First-principles data

We ran r²SCAN+rVV10 on the Co monomer on Cu(111) with a quarter of the first-layer atoms replaced by Ta (remark: functionals disagree on its spin; the added element's arrangement is assumed) and found that its distance to the nearest Ta atom (at the easiest hop's saddle) is 2.27 Å, its height above the clean surface's outermost atom (at the easiest hop's saddle) is 1.73 Å, its Bader charge (at the easiest hop's saddle) is -0.06 e and its magnitude of its Hirshfeld spin moment (at the easiest hop's saddle) is 1.82 μB.
We ran r²SCAN+rVV10 on r²SCAN geometries on a single interstitial Co atom in a-SrTiO3 (charge state q = +2, electron chemical potential at midgap, average over the cells' most stable sites) (remark: not checked against measurements; a learned potential made the glass) and found that its solution energy (against bulk Co) is -0.15 eV and its solution energy (against a free Co atom) is -5.04 eV.